Calculated properties

Task: estimate the HISS+SOC result for ZrHfCd2N4 (Cmmm) (remark: doubtful: it includes the strain energy of another functional's geometry).
Answer: total-energy difference E − E(ordered P2/m) 266.2 meV/atom

Q: What does HISS give for Y4AsSb2Se (Imma) (Imma order with 62% unlike pairs) (remark: doubtful: it includes the strain energy of another functional's geometry)?
A: The total-energy difference E − E(ordered P2/m) is 20.85 meV/atom.

Task: estimate the vdW-DF-C09 result for InLaCa2S4 (Imma) (Imma-type order, 62% pairs of dissimilar atoms) (remark: doubtful: it includes the strain energy of another functional's geometry).
Answer: total-energy difference E − E(ordered P2/m) 8.310 meV/atom

Q: What does LDA give for LiNaBi2Te4 (Cmmm) (remark: doubtful: it includes the strain energy of another functional's geometry)?
A: The total-energy difference E − E(ordered P2/m) is 93.08 meV/atom.

Q: What does HSE give for HfPbRb2Se4 (P-1) (chemically ordered, P-1) (remark: doubtful: it includes the strain energy of another functional's geometry)?
A: The total-energy difference E − E(ordered P2/m) is -25.66 meV/atom.

Q: What does GGA-PBEsol give for Sn2PbCaTe4 (Cmmm)?
A: The total-energy difference E − E(ordered P2/m) is -8.519 meV/atom.

Task: estimate the HSE result for NbZr2ScC4 (P-1) (remark: doubtful: it includes the strain energy of another functional's geometry).
Answer: total-energy difference E − E(ordered P2/m) -5.448 meV/atom

Q: What does HSE06+D3(BJ) give for InSbSe4 (P1) (remark: doubtful: it includes the strain energy of another functional's geometry)?
A: The total-energy difference E − E(ordered P2/m) is -26.83 meV/atom.

Q: What does mBEEF give for HfZr2PtSe8 (P1) (remark: doubtful: it includes the strain energy of another functional's geometry)?
A: The total-energy difference E − E(ordered P2/m) is 8.355 meV/atom.

Q: What does LDA give for CaSrBa2S4 (Cmmm) (remark: doubtful: it includes the strain energy of another functional's geometry)?
A: The total-energy difference E − E(ordered P2/m) is 46.08 meV/atom.

Task: estimate the MS-PBEl result for Y4SiGeTe2 (Imma) (Imma order with 62% unlike pairs) (remark: doubtful: it includes the strain energy of another functional's geometry).
Answer: total-energy difference E − E(ordered P2/m) 48.57 meV/atom

Q: What does LDA give for ScCdMgN (Pm) (Pm-type order, 33% pairs of dissimilar atoms) (remark: doubtful: it includes the strain energy of another functional's geometry)?
A: The total-energy difference E − E(ordered P2/m) is -3.442 meV/atom.

Task: estimate the HISS+SOC result for La4PtSeS2 (Cmmm) (remark: doubtful: it includes the strain energy of another functional's geometry).
Answer: total-energy difference E − E(ordered P2/m) -9.638 meV/atom

Q: What does mBEEF give for AlSnGaNi2 (P2_1/m) (remark: doubtful: it includes the strain energy of another functional's geometry)?
A: The total-energy difference E − E(ordered P2/m) is 4.077 meV/atom.

Task: estimate the PET-OMat-S (machine-learned potential) result for HgSn2PbSe4 (Cmmm).
Answer: total-energy difference E − E(ordered P2/m) 1.397 meV/atom

Task: estimate the HSEsol result for Fe2MnSiGe (Pmm2) (remark: doubtful: it includes the strain energy of another functional's geometry).
Answer: total-energy difference E − E(ordered P2/m) -0.966 meV/atom

Q: What does HSE give for Sr4As2ClBr (P1)?
A: The total-energy difference E − E(ordered P2/m) is -0.449 meV/atom.

Q: What does r2SCAN+SOC give for LaCdSrBaTe4 (Imma) (Imma-type order, 50% pairs of dissimilar atoms) (remark: doubtful: it includes the strain energy of another functional's geometry)?
A: The total-energy difference E − E(ordered P2/m) is 1.258 meV/atom.

Task: estimate the PET-OMat-S (machine-learned potential) result for ScY2LaP4 (Cmmm).
Answer: total-energy difference E − E(ordered P2/m) -30.32 meV/atom

Q: What does SOGGA give for La4GePTe2 (Imma) (Imma-type order, 46% pairs of dissimilar atoms) (remark: doubtful: it includes the strain energy of another functional's geometry)?
A: The total-energy difference E − E(ordered P2/m) is 1.648 meV/atom.

Task: estimate the GGA-PBEsol result for Ba4GeTeIBr (Imma) (Imma-type order, 50% pairs of dissimilar atoms).
Answer: total-energy difference E − E(ordered P2/m) 0.324 meV/atom

Task: estimate the HSE result for PbCaSrBaSe4 (P-1) (chemically ordered, P-1).
Answer: total-energy difference E − E(ordered P2/m) -11.88 meV/atom

Q: What does GGA-PBEsol give for PbCdLi2O4 (Imma) (Imma-type order, 46% pairs of dissimilar atoms)?
A: The total-energy difference E − E(ordered P2/m) is 8.148 meV/atom.

Task: estimate the LDA result for PtV2Nb2 (Pm) (Pm-type order, 55% pairs of dissimilar atoms) (remark: doubtful: it includes the strain energy of another functional's geometry).
Answer: total-energy difference E − E(ordered P2/m) 10.32 meV/atom